Calculated properties

We ran rev-vdW-DF2 on the reaction NH3* + O* → NH2* + OH* on Mo(110) precovered with 10.7 O per nm² (1.12 nm² cell) (remark: not checked against measurements; the layer has a lower arrangement that the search missed) and found that its reaction energy with each species adsorbed separately is 0.22 eV.
We ran RPBE//rev-vdW-DF2 on O2* → 2 O* on acac-precovered Ru(0001) (2.5 acac/nm²) (1.59 nm² cell, acac: acetylacetonate) (remark: not checked against measurements; an adsorbed state may be short-lived) and found that its reaction energy with each species adsorbed separately is -3.85 eV.
When the reaction MoOF4 → MoOF3* + F* at a full inhibitor layer of (dimethylamino)trimethylsilane (bound by SiMe3(NMe2) + H* → SiC3H9* + C2H7N; 2.8 per nm²), less one molecule per cell, on amorphous SiO2 with 4.1 OH/nm² (simulation cell cross-section 1.45 nm²) is calculated with r2SCAN+rVV10 (remark: not checked against measurements; one patch of a glass that a learned potential made; the slab has a lower form), the final-state energy with products adsorbed, relative to reactants at infinite separation is -0.80 eV.